Computed values

With r2SCAN+rVV10, we obtain for polar orthorhombic (Pca21) HfO2 with Nd on 6.25% of the cation sites and compensating vacancies on 1.56% of the O sites (clamped to the polar phase's (111) plane at 0% biaxial strain, in its own lowest orientation, one quasi-random Hf30Nd2O63 cell) a V/N_cation of 33.70 Å³ and a σ∥ (mean in-plane stress, tensile positive) of 0.2 GPa.
Calculations on antipolar orthorhombic (Pbca) HfO2 with S on 6.25% of the anion sites (σ = 0, Hf₃₂O₆₀S₄ supercell) with r2SCAN+rVV10 yield a V/N_cation of 34.07 Å³.
Calculations on antipolar Pbca-HfO₂ with 6.25% of the host cations replaced by yttrium and 1.56% of the oxygen sites left vacant to compensate (lattice-matched to the polar phase's (111) plane under 0% biaxial strain, own minimum-energy orientation, cation disorder from a single Hf₃₀Y₂O₆₃ SQS) with r2SCAN+rVV10 yield a V/N_cation of 33.38 Å³ and a σ∥ (mean in-plane stress, tensile positive) of 0.6 GPa.
With r2SCAN+rVV10, we obtain for (Ga, Gd)-codoped w-AlN with Ga on 4.17% and Gd on 4.17% of cation sites (zero stress, one Al₄₄Ga₂Gd₂N₄₈ special quasirandom structure (SQS)) a V/N_cation of 21.40 Å³, a c-to-a ratio of 1.599 and a u_avg (wurtzite internal parameter) of 0.3821.
With r2SCAN+rVV10, we obtain for rs-AlN with 2.08 cation% Li and 4.17 cation% Si (zero stress, one Al₄₅Si₂LiN₄₈ special quasirandom structure (SQS)) a V/N_cation of 16.36 Å³.
Calculations on polar orthorhombic (Pca21) HfO₂ with Be on 3.12% of the cation sites and compensating vacancies on 1.56% of the O sites ((001)-oriented film at -2% epitaxial strain, biaxial, one Hf₃₁BeO₆₃ special quasirandom structure, uniform switching through the Pbcm phase, oxygen ions passing through the cation planes) with r2SCAN+rVV10 yield a volume per cation site at the transition state of 31.98 Å³ and a computed energy band gap (at the transition state) of 3.9 eV.
Calculations on AlN with dual cation substitution by Zn (16.7%) and Zr (16.7%) in the layered-hexagonal (h-BN-type) phase, layers held planar (epitaxial constraint: wurtzite-phase (0001), biaxial strain +3%, single quasirandom configuration, Al₃₂Zn₈Zr₈N₄₈) with r2SCAN+rVV10 yield a V/N_cation of 21.30 Å³, a c-to-a ratio of 1.348 and a σ∥ (mean in-plane stress, tensile positive) of -8.4 GPa.
With r2SCAN+rVV10, we obtain for GaN with dual cation substitution by Zn (25%) and Ge (25%) in the layered-hexagonal (h-BN-type) phase, layers held planar (zero stress, one Ga₂₄Zn₁₂Ge₁₂N₄₈ special quasirandom structure (SQS)) a V/N_cation of 22.28 Å³ and a c-to-a ratio of 1.423.
With r2SCAN+rVV10, we obtain for the polar Pca2₁ phase of HfO₂ with 12.5 cat.% Gd and F on 6.25% of anion sites (zero stress, one Hf₂₈Gd₄O₆₀F₄ special quasirandom structure (SQS)) a V/N_cation of 34.17 Å³ and a mean polar off-site displacement of the anion sublattice from fluorite of 0.280 Å.
With r2SCAN+rVV10, we obtain for (Li, Ti)-codoped w-AlN with Li on 2.08% and Ti on 4.17% of cation sites (σ = 0, Al₄₅Ti₂LiN₄₈ SQS (one configuration), homogeneous P reversal, wurtzite → h-BN-like → inverted wurtzite) a volume per cation site at the transition state of 19.77 Å³, a c/a ratio at the transition state of 1.308 and a computed energy band gap (at the transition state) of 2.2 eV.
With r2SCAN+rVV10, we obtain for non-polar orthorhombic (Pbcn) HfO2 with N on 3.12% of the anion sites and H on 3.12% of the anion sites (σ = 0, Hf₃₂O₆₀N₂H₂ supercell) a V/N_cation of 36.47 Å³.
With r2SCAN+rVV10, we obtain for polar orthorhombic (Pca21) ZrO2 ((011) film at -3% biaxial strain, uniform polarization reversal with oxygen crossing the cation planes, through Pbcm) a volume per cation site at the transition state of 32.25 Å³ and a computed energy band gap (at the transition state) of 4.6 eV.
Calculations on antipolar orthorhombic (Pbca) HfO2 with Al on 12.5% of the cation sites and compensating vacancies on 3.12% of the O sites (clamped to the polar phase's (001) plane at -2% biaxial strain, in its own lowest orientation, one quasi-random Hf28Al4O62 cell) with r2SCAN+rVV10 yield a V/N_cation of 31.67 Å³ and a σ∥ (mean in-plane stress, tensile positive) of -4.7 GPa.
Calculations on polar orthorhombic (Pca21) Hf₀.₂₅Zr₀.₇₅O₂ with Sr on 3.12% of the cation sites and compensating vacancies on 1.56% of the O sites (at zero stress, one Zr₂₄Hf₇SrO₆₃ SQS realization, spatially uniform switching, roles of polar and spacer layers exchanged) with r2SCAN+rVV10 yield a volume per cation site at the transition state of 34.08 Å³ and a computed energy band gap (at the transition state) of 4.2 eV.
Calculations on polar orthorhombic (Pca21) ZrO₂ with Ga on 6.25% of the cation sites and compensating vacancies on 1.56% of the O sites (lattice-matched to the polar phase's (001) plane under +3% biaxial strain, own minimum-energy orientation, cation disorder from a single Zr₃₀Ga₂O₆₃ SQS) with r2SCAN+rVV10 yield a V/N_cation of 34.96 Å³ and a σ∥ (mean in-plane stress, tensile positive) of 8.0 GPa.
Calculations on polar orthorhombic (Pca21) Hf₀.₅Zr₀.₅O₂ with Ba on 6.25% of the cation sites and compensating vacancies on 3.12% of the O sites ((111)-oriented film at 0% epitaxial strain, biaxial, one Hf₁₅Zr₁₅Ba₂O₆₂ special quasirandom structure, uniform switching through the Pbcm phase, oxygen ions passing through the cation planes) with r2SCAN+rVV10 yield a volume per cation site at the transition state of 33.70 Å³ and a computed energy band gap (at the transition state) of 4.1 eV.
With r2SCAN+rVV10, we obtain for the polar Pca2₁ phase of Hf₀.₅Zr₀.₅O₂ with 6.25 cat.% La and Cl on 3.12% of anion sites (unstressed, one Hf₁₅Zr₁₅La₂O₆₂Cl₂ SQS, +P to −P along the lowest unconstrained path located, 32 f.u. switched) a volume per cation site at the transition state of 34.54 Å³ and a computed energy band gap (at the transition state) of 4.1 eV.
With r2SCAN+rVV10, we obtain for polar orthorhombic (Pca21) HfO₂ with La on 6.25% of the cation sites and compensating vacancies on 1.56% of the O sites ((001) layer under equibiaxial strain of +2%, one Hf₃₀La₂O₆₃ special quasi-random cell, domain-wall-free polarization reversal through the tetragonal phase) (remark: the tetragonal structure is no minimum here, so the path may pass by others) a volume per cation site at the transition state of 35.09 Å³ and a computed energy band gap (at the transition state) of 4.2 eV.
Calculations on polar orthorhombic (Pca21) Hf₀.₅Zr₀.₅O₂ with Be on 3.12% of the cation sites and compensating vacancies on 1.56% of the O sites ((001) layer under equibiaxial strain of -2%, one Zr₁₆Hf₁₅BeO₆₃ special quasi-random cell, domain-wall-free polarization reversal through the tetragonal phase) with r2SCAN+rVV10 yield a volume per cation site at the transition state of 32.57 Å³ and a computed energy band gap (at the transition state) of 4.5 eV.
Calculations on wz-AlN with Hf and compensating vacancies on 6.25% and 2.08% of the cation lattice sites, respectively ((0001) film, 0% biaxial strain, Al₄₄Hf₃N₄₈ SQS cell, homogeneous polarization switching via the h-BN-like structure) with r2SCAN+rVV10 yield a volume per cation site at the transition state of 19.13 Å³, a c/a ratio at the transition state of 1.429 and a computed energy band gap (at the transition state) of 3.2 eV.
With r2SCAN+rVV10, we obtain for wurtzite AlN with O on 6.25% of the anion sites and compensating vacancies on 2.08% of the cation sites ((0001) film at +3% biaxial strain, Al47N45O3 cell, lowest unconstrained path found for polarization reversal in 48 formula units) a volume per cation site at the transition state of 21.71 Å³, a c/a ratio at the transition state of 1.534 and a computed energy band gap (at the transition state) of 3.8 eV.
With r2SCAN+rVV10, we obtain for Sr,Nb-codoped polar orthorhombic HfO₂ (Pca2₁) with 3.12% Sr and 6.25% Nb on the cation sites (unstressed, one Hf₂₉Nb₂SrO₆₄ SQS, +P to −P along the lowest unconstrained path located, 32 f.u. switched) a volume per cation site at the transition state of 33.08 Å³ and a computed energy band gap (at the transition state) of 3.5 eV.
With r2SCAN+rVV10, we obtain for antipolar orthorhombic (Pbca) Hf0.5Zr0.5O2 with Sr on 6.25% of the cation sites and compensating vacancies on 3.12% of the O sites (clamped to the polar phase's (111) plane at +2% biaxial strain, in its own lowest orientation, one quasi-random Hf15Zr15Sr2O62 cell) a V/N_cation of 34.62 Å³ and a σ∥ (mean in-plane stress, tensile positive) of 6.5 GPa.
Calculations on (Sc,V)-codoped HfO₂ in the non-polar Pbcn phase, with Sc on 6.25% and V on 6.25% of cation sites (zero stress, one Hf₂₈Sc₂V₂O₆₄ special quasirandom structure (SQS)) with r2SCAN+rVV10 yield a V/N_cation of 35.87 Å³.
Calculations on layered hexagonal (held flat) GaN with Zn on 8.33% of the cation sites and Zr on 8.33% of the cation sites (clamped to the wurtzite phase's (0001) plane at +2% biaxial strain, one quasi-random Ga40Zn4Zr4N48 cell) with r2SCAN+rVV10 yield a V/N_cation of 22.71 Å³, a c-to-a ratio of 1.475 and a σ∥ (mean in-plane stress, tensile positive) of -7.2 GPa.
Calculations on polar orthorhombic (Pca21) ZrO₂ with La on 6.25% of the cation sites and compensating vacancies on 1.56% of the O sites (film orientation (111), biaxial strain -3%, one Zr₃₀La₂O₆₃ SQS, switching path: uniform, polar ↔ spacer layer swap) with r2SCAN+rVV10 yield a volume per cation site at the transition state of 33.72 Å³ and a computed energy band gap (at the transition state) of 3.8 eV.
With r2SCAN+rVV10, we obtain for polar orthorhombic (Pca21) HfO₂ with Lu on 6.25% of the cation sites and compensating vacancies on 1.56% of the O sites (film orientation (001), biaxial strain -2%, one Hf₃₀Lu₂O₆₃ SQS, switching path: uniform, polar ↔ spacer layer swap) a volume per cation site at the transition state of 32.42 Å³ and a computed energy band gap (at the transition state) of 4.2 eV.
With r2SCAN+rVV10, we obtain for sphalerite-type ZnS with Cd occupying 4.17% of the cation sublattice (zero stress, one Zn₄₆Cd₂S₄₈ special quasirandom structure (SQS)) a V/N_cation of 39.11 Å³.
Calculations on antipolar orthorhombic (Pbca) Hf0.5Zr0.5O2 with Se on 1.56% of the anion sites (zero stress, one Hf₁₆Zr₁₆O₆₃Se special quasirandom structure (SQS)) with r2SCAN+rVV10 yield a V/N_cation of 33.66 Å³.
Calculations on w-ZnO:Co with Co at 16.7% of cation sites (zero stress, one Zn₄₀Co₈O₄₈ special quasirandom structure (SQS)) with r2SCAN+rVV10 yield a V/N_cation of 23.41 Å³, a c-to-a ratio of 1.611, a u_avg (wurtzite internal parameter) of 0.3798 and an overall spin moment of the cell obtained from a parallel-spin initial guess of 24 μ_B.
With r2SCAN+rVV10, we obtain for polar orthorhombic (Pca21) Hf₀.₇₅Zr₀.₂₅O₂ with Ba on 3.12% of the cation sites and compensating vacancies on 1.56% of the O sites (at zero stress, one Hf₂₃Zr₈BaO₆₃ SQS realization, spatially uniform switching, roles of polar and spacer layers exchanged) (remark: another path to the same state is lower) a volume per cation site at the transition state of 35.70 Å³ and a computed energy band gap (at the transition state) of 4.3 eV.